DFT results

harmonic transition-state theory on optB88-vdW//rev-vdW-DF2 predicts that the splitting of surface-bound SiI3 into surface-bound SiI2 and one iodine adatom on the nickel/silicon-terminated (010) face of NiSi (b the shortest axis, c the longest) (remark: the same calculation in rev-vdW-DF2 missed its lab check on barriers; an adsorbate has partly split) has a log₁₀ of the forward rate constant kf (s⁻¹) at 200 °C of 10.6, a log₁₀ of the forward rate constant kf (s⁻¹) at 300 °C of 10.9 and a log₁₀ of the forward rate constant kf (s⁻¹) at 400 °C of 11.1.

r2SCAN+rVV10 predicts that the reaction Hf-O + H2S → Hf-SH + H-O of one molecule with one Hf-O bond in amorphous HfO2 (at one 2.01 Å bond picked as typical, with the attacked Hf bonded to 5 O, and the leaving O to 3 Hf at angles of 104° and 137° to the bond, in the product) (remark: a learned potential made the glass; other bonds change too; the attacked bond doesn't fully break) has a Bader charge on the attacked Hf atom of 2.52 e, a Bader charge of the leaving oxygen of -1.32 e, an AIM charge on the sulfur atom from the reactant molecule of -0.54 e and an atoms-in-molecules (AIM) net charge of the transferred hydrogen of 0.63 e.

rev-vdW-DF2 gives a bilayer of boron phosphide on MoSSe (S-Mo-Se from the bottom) sliding from AbA Bc to AbA Ca stacking (bottom-up stacking notation, uppercase anions, strained into a commensurate 1×1 cell) (remark: not checked against measurements; sensitive to the choice of valence shells) an interlayer binding energy (in AbA Bc stacking) of 22.94 meV/Å².

HSE06 on r2SCAN geometries predicts that InP (F-43m) with Hg replacing 3.12% of the In atoms (6.1×10²⁰ cm⁻³) (periodic dopant array, charge state q = 0, cell fixed to the undoped r2SCAN+rVV10 lattice, no SOC) (remark: not checked against measurements) has a M_rms·V_cell for dopant scattering of holes (q = 0.53 Å⁻¹, states 0.23 eV from Ev) of 83 eV Å³.